Computed values

HSEsol+SOC run on N4 Sn3 (Pnma, no. 62) finished: calculated smallest valence-to-conduction band gap at the same k-point = 1.679 eV; vs expt.: N4 Sn3 (γ, spinel, Fd-3m): band gap = 1.55 eV